Computed values

With scalar-relativistic r2SCAN, we obtain for an isolated pair of neutral Rb and Hg atoms (lowest electronic state found, spin-unrestricted) a mean-square total spin ⟨S²⟩ at a distance of 2.4 Å of 0.75, a mean-square total spin ⟨S²⟩ at a distance of 2.6 Å of 0.75, a mean-square total spin ⟨S²⟩ at a distance of 2.8 Å of 0.75, a mean-square total spin ⟨S²⟩ at a distance of 3 Å of 0.75, a mean-square total spin ⟨S²⟩ at a distance of 3.25 Å of 0.75 and a mean-square total spin ⟨S²⟩ at a distance of 3.5 Å of 0.75.